Computed values

HSE06 run on La2NiO4 (P42/ncm), (001) surface, ending in 2 O over 2 La, from the bulk band edges finished: EA = 0.65 eV
r²SCAN run on Cu₂ZnGeSe₂S₂(111) surface (Fmm2, no. 42), terminated by half a layer of Zn over Se, from the bulk band edges finished: EA = 4.34 eV
r2SCAN+rVV10 run on Sn2O3 (C2/m), (20-1) surface, ending in Sn over O, from the bulk band edges finished: EA = 3.77 eV
HSE06 run on PbTiO₃ (lead(II) titanate) (P2/c, no. 13), (010) surface plane, terminated by Pb over 2 O and Ti, from the bulk band edges finished: EA = 1.78 eV
HSE06 run on Ba2ZnF6 (Cmce), (001) surface, ending in half a plane of F over F, from the bulk band edges finished: EA = 1.19 eV
r²SCAN run on potassium copper neptunium sulfide KCuNpS₃ (Cmcm, no. 63), (010) surface plane, terminated by K over 2 S, from the bulk band edges finished: EA = 2.06 eV
HSE06 run on zinc indium aluminum oxide ZnInAlO₄ (Cmcm, no. 63), (010) surface plane, terminated by 2 O over Zn, from the bulk band edges finished: EA = 5.37 eV
r2SCAN+rVV10 run on Sr2ZnBiN (P21/m), (001) surface, ending in Sr over Bi, from the bulk band edges finished: EA = 1.99 eV
HSE06 run on Cu₂SiTe₃(111̄) surface (Cc, no. 9), terminated by 2 Te over CuSi, from the bulk band edges finished: EA = 4.01 eV
r2SCAN+rVV10 run on C₄H₆DyFO₆(110) surface (C2/m, no. 12), terminated by O over DyHO, from the bulk band edges (remark: 4f levels left out) finished: EA = 2.34 eV
r2SCAN+U run on erbium manganese oxide ErMn₂O₅ (Pbam, no. 55), (010) surface plane, terminated by Mn over O, from the bulk band edges (remark: 4f levels left out) finished: EA = 3.84 eV
r2SCAN+U run on strontium molybdenum oxide Sr₂MoO₄ (Pbca, no. 61), (001) surface plane, terminated by half a layer of O over O, Sr₂Mo, O, 2 O and O, from the bulk band edges finished: EA = 2.70 eV
HSE06 run on GeVO₄(110) surface (Cmmm, no. 65), terminated by O over V, from the bulk band edges finished: EA = 5.05 eV
r²SCAN run on barite-type barium beryllium fluoride(001) surface, terminated by F over F and Ba, from the bulk band edges finished: EA = 0.17 eV
HSE06 run on gallium molybdenum fluoride GaMoF₆ (R3̄, no. 148), (101̄4) surface plane, terminated by F over F and GaMoF₂, from the bulk band edges finished: EA = 3.78 eV
r2SCAN+rVV10 run on half-Heusler ThRhSb(110) surface, terminated by ThRhSb over ThRhSb, from the bulk band edges finished: EA = 2.96 eV
HSE06 run on Sr3V2O8 (R-3m), (0001) surface, ending in Sr over 3 O, from the bulk band edges finished: EA = 0.08 eV
r2SCAN+rVV10 run on C₂₂H₃₄Co₂N₂O₂₀(100) surface (P1̄, no. 2), terminated by O (out of CO) over half a layer of H, O, CO, half a layer of H, H, C (out of CO) and C, from the bulk band edges finished: EA = 4.06 eV
r2SCAN+rVV10 run on AgCuInGaTe₄(101) surface (I4̄, no. 82), terminated by Ag over Te, from the bulk band edges finished: EA = 4.30 eV
HSE06 run on orthorhombic indium orthovanadate(110) surface, terminated by half a layer of In over O, from the bulk band edges finished: EA = 3.82 eV
r2SCAN+rVV10 run on thallium samarium selenide TlSmSe₂ (R3̄m, no. 166), (0001) surface plane, terminated by half a layer of Tl over Se, from the bulk band edges (remark: 4f levels left out) finished: EA = 2.47 eV
HSE06 run on SrCu₂(SeO₃)₂Cl₂(101) surface (P2₁, no. 4), terminated by CuCl over SeO, from the bulk band edges finished: EA = 3.99 eV
HSE06 run on DyNiBi (F-43m), (111) surface, ending in Dy over Ni, from the bulk band edges (remark: 4f levels left out) finished: EA = 2.83 eV
r²SCAN run on LaInF6 (Fm-3m), (100) surface, ending in F over LaInF4, from the bulk band edges finished: EA = 3.42 eV
r2SCAN+rVV10 run on silver aluminum selenide AgAl₅Se₈ (P4̄2m, no. 111), (101) surface plane, terminated by Se over Se and 2 Al, from the bulk band edges finished: EA = 3.95 eV
r2SCAN+rVV10 run on In3GaSb4 (I-42m), (101) surface, ending in half a plane of Sb over In, from the bulk band edges finished: EA = 4.42 eV
HSE06 run on scandium chromium fluoride Sc₂CrF₈ (C2/m, no. 12), (221) surface plane, terminated by F (out of ScF) over CrF (out of CrF₂) and 2 F, from the bulk band edges finished: EA = 2.01 eV
HSE06 run on nickel manganese fluoride NiMnF₆ (R3̄, no. 148), (011̄2) surface plane, terminated by F over 2 F, from the bulk band edges finished: EA = 6.52 eV
HSE06 run on magnesium vanadium oxide MgV₄O₁₀ (P1̄, no. 2), (011̄) surface plane, terminated by O (out of VO) over V (out of VO) and O, from the bulk band edges finished: EA = 5.87 eV
HSE06 run on CsIO₃ (caesium iodate) (R3m, no. 160), (112̄0) surface plane, terminated by O over CsIO, from the bulk band edges finished: EA = 2.63 eV
HSE06 run on gallium aluminum nitride Ga₃AlN₄ (Pm, no. 6), (010) surface plane, terminated by GaAlN₂ over Ga₂N₂, from the bulk band edges finished: EA = 2.72 eV
r²SCAN run on Ge₃(PO₄)F₃(112̄0) surface (R3, no. 146), terminated by GeF over O, from the bulk band edges finished: EA = 2.67 eV